DFT results

| formula | symmetry | system | method | remark | result |
|---|---|---|---|---|---|
| Ca2Se4Sn | Cmmm, No. 65 | neutral Sn interstitial, relative to the pure elements, supercell of 28 atoms | PET-MAD-S 1.6 (machine-learned potential) | - | formation enthalpy -0.26 eV |
| CoH6KRb2 | Fm-3m, No. 225 | - | BEEF-vdW | - | CBM effective mass 0.81 mₑ |
| Hg5S2Te3 (100) | I-4m2, No. 119 | 4.4 Å thick layer | DFT-PBEsol | doubtful: the cells may differ in a second way, such as a distortion that only some of them made, so their differences needn't come from the stated change | γ_surf 0.15 J/m2 |
| Pt7Ti | I4/mmm, No. 139 | - | DFT-r2SCAN | - | calculated energy band gap 0.00 eV |
| S2Se8Sn3Ta2 | P3m1, No. 156 | substitutional Br impurity at the S site (next to 3 Ta), site fraction 1/6 | r2SCAN+D3(BJ) | - | density of states N(E) averaged over approximately EF ± 0.4 eV 0.287 states/eV per atom |
| FePt4Zn (110) | P4/mmm, No. 123 | 7.7 Å thick layer | HSE03 | doubtful: it includes the strain energy of another functional's geometry | γ_surf 1.89 J/m2 |
| Sn2Ta | I4/mcm, No. 140 | neutral Ta-on-Sn antisite defect, 24-site supercell | optPBE-vdW | - | density of states N(E) averaged over approximately EF ± 0.4 eV 0.521 states/eV per atom |
| NiO6Sr2Ta | I4/m, No. 87 | neutral Ni vacancy, 40-site supercell | DFT-HSE06 | - | density of states N(E) averaged over approximately EF ± 0.4 eV 0.081 states/eV per atom; cell spin magnetic moment 0.000 μ_B; largest on-site spin moment 0.802 μ_B |
| monocalcium aluminate | P21/m, No. 11 | substitutional Fe impurity at the Al site (site 1 of 2), site fraction 1/8 | DFT-HSE06 | - | calculated largest Eg near the Fermi energy 3.881 eV; calculated E_gap (HOMO-LUMO) 3.881 eV; cell spin magnetic moment 5 μ_B; largest on-site spin moment 4.112 μ_B |
| Ti3MoCu2 | P4/mmm | (110) surface, 4.4 Å film | DFT-r2SCAN | - | work function Φ 4.37 eV |
| Al2IrSc (001) | Cmcm, No. 63 | 7.0 Å thick layer | DFT (LDA) | doubtful: it includes the strain energy of another functional's geometry | γ_surf 1.93 J/m2 |
| Al3Ru8Ti5 | P2/m, No. 10 | neutral Ti vacancy (next to 8 Ru), relative to the pure elements, supercell of 32 atoms | r2SCAN+SOC | doubtful: it includes the strain energy of another functional's geometry | formation enthalpy 5.41 eV |
| MgSc2Zn | P4/mmm | (110) surface, 7.0 Å film | HISS | - | density of states N(E) averaged over approximately EF ± 0.2 eV 0.699 states/eV per atom |
| LiYbCu2P2 | P-3m1 | (10-10) surface, 3.4 Å film | DFT-PBEsol | doubtful | density of states N(E) averaged over approximately EF ± 0.2 eV 1.218 states/eV per atom |
| AlO4W | C2/m, No. 12 | substitutional Zr impurity at the Al site, site fraction 1/6 | DFT-HSE06 | doubtful: it includes the strain energy of another functional's geometry | ΔE_sub 0.48 eV |
| AuBa2P (110) | Fm-3m, No. 225 | 8.3 Å thick layer | DFT (LDA) | - | calculated minimum direct energy gap 0.267 eV |